First-principles data

## MgCp2 adsorbed on bare Ta(110), coverage 0.81 per nm², intact
vdW-DF2 results
remark: partly dissociated, with a bond stretched by over 18%; at best metastable, as a reacted form is lower in r2SCAN+rVV10
minimum Mg-Ta distance between adsorbate Mg and surface Ta: 2.86 Å